Simulation summary

Within rVV10, In<sub>2</sub>Ga<sub>2</sub>Se<sub>3</sub>Te (Pm, No. 6) is found to have a shear modulus (Hill average) of 14.51 GPa, a Young's modulus (Hill average) of 37.12 GPa and a Poisson's ratio (Hill average) of 0.279.
Zn at the Ga position in niobium gallium carbide MAX phase (1 out of 8) was studied in PET-OMAD-S (machine-learned potential), where its substitution energy equals 0.69 eV.
A (001) film of NiAu (about 14 Å thick) was studied in DFT (PBEsol), where its work function equals 5.09 eV.
A neutral Sn vacancy in Pd<sub>5</sub>CuSn<sub>2</sub> (Pbam, No. 55) (32-atom supercell, elemental reference states) was studied in DFT (LDA) (remark: doubtful: it includes the strain energy of another functional's geometry), where its formation energy equals 3.12 eV.